Simulation summary

[Boltzmann equation in r²SCAN] Cd5Se4S in R3m, temperature: 300: average lattice thermal conductivity at 300 K (r2SCAN) = 6.6 W/m·K, minimum principal component of κ_ph(300 K) from the BTE at the r²SCAN level = 6.52 W/m·K, ratio of largest to smallest principal lattice thermal conductivity at 300 K from the phonon Boltzmann equation at the r²SCAN level = 1.05, ⟨Γ/ω⟩ (phonon BTE, r2SCAN, 300 K) = 2.50 %, relative coherence contribution to the lattice thermal conductivity at 300 K (BTE, r2SCAN) = 2.00 %
[Boltzmann equation in r²SCAN] WBi2O6 in Aea2, #41, temperature: 300: average lattice thermal conductivity at 300 K (r2SCAN) = 1.97 W/m·K, minimum principal component of κ_ph(300 K) from the BTE at the r²SCAN level = 1.22 W/m·K, ratio of largest to smallest principal lattice thermal conductivity at 300 K from the phonon Boltzmann equation at the r²SCAN level = 1.96, ⟨Γ/ω⟩ (phonon BTE, r2SCAN, 300 K) = 4.12 %, relative coherence contribution to the lattice thermal conductivity at 300 K (BTE, r2SCAN) = 30.01 %